AlGa$_{2}$P$_{3}$ (space group I-4m2, tetragonal); PET-OMat-S (machine-learned potential); volume 20.9 Å³/atom
NbTiCN (space group P4/mmm, tetragonal); DFT (PBE); volume 10.5 Å³/atom
Hf$_{2}$SrBaO$_{6}$ (space group P4/mmm, tetragonal); DFT (PBEsol) (remark: doubtful: it includes the strain energy of another functional's geometry); formation energy -3.43 eV/atom
In3GaN3As (space group P3m1), -1% biaxial strain in the (11-20) plane; SevenNet-0 (machine-learned potential) (remark: doubtful: it relaxed to a cell whose proportions differ from the given one's by over 8%; without LO-TO splitting); highest zone-center phonon frequency 489 cm-1
PbClBr (space group P4/nmm, tetragonal); DFT (PBE); calculated smallest direct gap 2.878 eV
KBMo2O8 (space group P-3m1), at 1.5 GPa; DFT (PBEsol); calculated band gap 3.41 eV
Al$_{3}$PAs$_{2}$ (space group I-4m2, tetragonal); PET-OMat-S (machine-learned potential); volume 22.6 Å³/atom
Ti$_{3}$C$_{2}$Ge (space group P6$_{3}$/mmc, hexagonal), +0.75% biaxial strain in the (0001) plane; DFT (PBEsol); density of states within about 0.4 eV of the Fermi level 0.306 states/eV per atom; energy relative to the unstrained cell 1.724 meV/atom; mean in-plane stress, positive in tension 3.087 GPa
Zn$_{2}$RuTa (space group Fm-3m, cubic); DFT (PBE); density of states within about 0.2 eV of the Fermi level 0.431 states/eV per atom; mean Fermi velocity 4.941 10⁵ m/s
BiSbTe3, sheet; DFT (PBE); ionization energy 5.20 eV
Mn$_{2}$PAs (space group Pmn2$_{1}$, orthorhombic); DFT (PBE); spin polarisation near the Fermi level -52.14 %; largest spin moment on one atom 1.618 μB
ScGaInAs$_{3}$ (space group P3m1, trigonal); DFT (PBE); density 4.580 g/cm³; mean distance to the nearest neighbour 2.582 Å; lattice constant a 4.236 Å; lattice constant c 10.60 Å; mean distance from the Sc site to its 4 nearest neighbours 2.638 Å